DFT results

| Crystal | Case | Functional | Remark | Result |
|---|---|---|---|---|
| short-circuited capacitor of tetragonal P4mm PbZr<sub>0.5</sub>Ti<sub>0.5</sub>O<sub>3</sub>(001) with Ir-terminated IrAl(001) electrodes | 17 cation planes thick, ending in PbO, ordered alloy, CsCl-type IrAl strained to fit the film, abrupt single-domain model, at the interface that the polarization points toward | r2SCAN+rVV10 | not checked against measurements; the electrode is strained by up to 5.7% | interfacial Pb–Ir contact density (Pb in the film, Ir in the electrode) 6.3 per nm²; shortest Pb(film)–Ir(electrode) distance 2.63 Å; mean interfacial bond length between film Pb and electrode Ir 2.63 Å |
| Zr(NEtMe)4 adsorbed on fluorinated bixbyite In2O3(111), with 3.4 bridging F per nm² | coverage 0.56 per nm², intact | RPBE-D3//r2SCAN+rVV10 | not checked against measurements; a bond of the surface opens | adsorption energy (negative if bound) -1.97 eV |